DFT results

formula, symmetry, system, method, result
Mg3Au2Zn, "P-3m1, trigonal", -, r²SCAN, bulk modulus B 78 GPa
SrNbO3, Pnma, interstitial H, r²SCAN, interstitial hydrogen binding energy -1.03 eV; lattice volume expansion due to a single hydrogen interstitial 2.1 Å³; Δμ_tot of the cell upon incorporation of a single H atom 0.20 Bohr magnetons
Ta3Ge, "I-4, tetragonal", -, LDA, magnetic moment 0.00 μ_B/atom
LaSbS3, "Pnma, orthorhombic", -, r²SCAN+rVV10, bulk modulus B 60 GPa
Fe6Ga2Al, "P-3m1, trigonal", -, r²SCAN, bulk modulus B 158 GPa
Ti12Al12Si12H, Amm2, no spin, r²SCAN, formation energy per atom -0.47 eV per atom
rock-salt titanium carbide, "Fm-3m, cubic", dilute Cl dopant, r²SCAN, C-site substitutional solution enthalpy of Cl -0.75 eV; C-site substitutional solution enthalpy of Cl at solute saturation 1.77 eV; Cl_C defect relaxation volume ΔV_rel 10.1 Å³
Hg4TeSe3 (010), "Pmn21, orthorhombic", -, r²SCAN+rVV10, surface energy γ 0.24 J m⁻²